Q: What does r2SCAN meta-GGA give for F on N's site with added H near the interface of Si3N4 on the polar faces of GaN (6.1 Å into the GaN from interface 1, the Ga face, (0001), of GaN against Si3N4) (remark: one site in one model; shallow levels aren't counted)?
A: The stable charge state q at EF = EV (GaN) is 3 e and the stable charge state at the CBM of GaN is 1 e.

Q: What does TASK give for an N vacancy with added H near the interface of SiO2 on GaN(1-100) (0.5 Å into the GaN from interface 1) (remark: one site in one model; shallow levels aren't counted; the passivant doesn't stay bonded at the defect; includes a wider rearrangement of the stack; its depth differs with its charge)?
A: The stable charge state q at EF = EV (GaN) is 4 e and the stable charge state at the CBM of GaN is -2 e.